Calculated properties

non-crystalline In-Zn oxide of metal composition In:Zn = 1:5, Zn atom (bonded to 3 O; to 4 O without the defect; 2.24 Å from the defect) at an O vacancy (charge +2; the missing O was bonded to 4 Zn; nearest metals Zn at 2.2 Å, Zn at 2.2 Å, Zn at 2.3 Å, Zn at 2.6 Å and In at 2.9 Å) / r2SCAN meta-GGA (remark: not checked against measurements; a learned potential made the glass; without the cell's charged background, about 0.2 eV higher per unit of positive charge; with the core hole its sign may differ) / ΔEB(Zn 1s, initial state) with respect to the pristine-film Zn average 0.72 eV / ΔEB(Zn 1s, initial state) with respect to the same site in the defect-free cell 0.67 eV
a-As2Se3, one CO2 molecule, TS geometry at one supercell's bottleneck, centred 1.16 Å from the nearest atom of the empty host, with a closest O–As contact of 2.84 Å / r2SCAN+rVV10 (remark: a learned potential made the glass) / guest harm. vib. freq. (highest, glass fixed) 2380 cm-1 / 2nd largest harmonic wavenumber of the guest species with the host immobilized 1340 cm-1 / 3rd highest guest harmonic frequency in the frozen-host approximation 580 cm-1 / 4th highest harmonic vibrational wavenumber of the guest in the rigid glass 550 cm-1 / 5th highest harmonic vibrational wavenumber of the guest in the rigid glass 180 cm-1 / 6th highest harmonic vibrational wavenumber of the guest in the rigid glass 180 cm-1
vapor-phase exchange reaction [Ti(N(CH3)2)4] + SiH(CH3)3 → [TiH(N(CH3)2)3] + Si(CH3)3(N(CH3)2) / PBE0-D3(BJ)//ωB97X-D3(BJ) (remark: not checked against measurements) / ΔrH(298 K) 43.6 kJ/mol
interstitial H in amorphous In-Sn-Zn oxide (In:Sn:Zn = 1:1:1), mean over 4 sites with 1 In + 1 Sn + 1 Zn around the hydroxyl's O / HSE06 hybrid DFT (remark: a learned potential made the glass; not checked against measurements) / lowest single-hop barrier, charge +1, proton hopping to another O 0.73 eV